According to r²SCAN, aluminum solute at the Σ11[11̄0](113) symmetrical tilt grain boundary in face-centered cubic copper (one impurity atom per 0.85 nm²) (remark: this method missed its lab check) has an E_seg at the most favorable segregation site, relative to a substitutional site in bulk Cu (negative if bound) of -0.10 eV.